Simulation summary

Task: estimate the PBEsol on r2SCAN+rVV10 geometries result for a free-standing (010) slab of monoclinic (P21/c) Hf$_{0.5}$Zr$_{0.5}$O$_2$ with 6 cation layers (Hf and Zr alternating plane by plane, 1 surface O swapped for 2 Cl apiece on each side of a cell of area 27 Å²) (remark: not checked against measurements).
Answer: surface energy (mean of both faces, relative to the crystal and free HCl and H2O at 0 K) 1.04 J/m2, energy relative to the bulk monoclinic (P21/c) phase and free HCl and H2O at 0 K 288.5 meV per cation, energy change from the bare film (per O replaced by 2 Cl, taking up HCl and giving off H2O, negative if favorable) -0.583 eV and magnitude of the difference between its faces' vacuum levels 0.33 eV

Task: estimate the HSE06 on r2SCAN+rVV10 geometries result for a free-standing (100) film of 6 cation layers cut from non-polar orthorhombic (Pbcn) HfO2 (indexed on a 4.9 × 5.7 × 5.2 Å cell, at +3% biaxial strain, bare) (remark: not checked against measurements).
Answer: surface energy (mean of both faces, relative to the equally strained crystal) 1.65 J/m2, energy relative to the bulk monoclinic (P21/c) phase without strain 640.4 meV per cation, energy of the equally strained crystal that it was cut from relative to the bulk monoclinic (P21/c) phase without strain 99.2 meV per cation and magnitude of the difference between its faces' vacuum levels 0.00 eV

Q: What does one-shot HSE06 on r2SCAN+rVV10 orbitals and geometries give for a free-standing (112) slab of tetragonal (P42/nmc) ZrO$_2$ with 8 cation layers (nitrogen incorporated at both surfaces, 1 × (2 N replacing 3 O) per side in each 37 Å² surface cell, axes of the 3.6 × 3.6 × 5.2 Å cell) (remark: not checked against measurements; it may have no barrier to the lower form; only metastable)?
A: The surface energy (mean of both faces, relative to the crystal and free NH3 and H2O at 0 K) is 3.25 J/m2, the energy relative to the bulk monoclinic (P21/c) phase and free NH3 and H2O at 0 K is 1033.2 meV per cation, the energy change from the bare film (per 3 O replaced by 2 N, taking up NH3 and giving off H2O, negative if favorable) is 3.786 eV and the change in ionisation energy from the bare film (from the bulk band edge, mean of both faces) is -0.22 eV.

Q: What does HSE06 on r2SCAN+rVV10 geometries give for an unsupported orthorhombic TiO$_2$(100) film (α-PbO$_2$ type, Pbcn, 4 cation layers) (indexed with a = 4.5 Å, b = 5.5 Å, c = 4.9 Å, no adsorbates) (remark: not checked against measurements)?
A: The surface energy (mean of both faces) is 1.28 J/m2 and the magnitude of the difference between its faces' vacuum levels is 0.00 eV.